DFT results

| formula | system | functional | remark | total spin magnetic moment (q = 0) [μ_B] | shortest interatomic distance from the Si atom to a bonded neighbor, Si, charge state 0 [Å] | IAO partial charge on Si (charge state 0) [e] |
|---|---|---|---|---|---|---|
| Si_C near the 4H-SiC(11-20)/SiO2 interface | 4H-SiC side of interface 1, depth 0.5 Å, site with 4 Si neighbors | HSE | one site in one model | 0.00 | 2.176 | -0.37 |